CH₂CO adsorbed on the Mo(110) surface was studied in optB88-vdW//rev-vdW-DF2 (remark: the same calculation in rev-vdW-DF2 missed its lab check on binding energies), where its harmonic free energy of adsorption at 10 Pa (200 °C) equals -1.44 eV, its harmonic free energy of adsorption at 10 Pa (300 °C) equals -1.16 eV and its harmonic free energy of adsorption at 10 Pa (400 °C) equals -0.89 eV.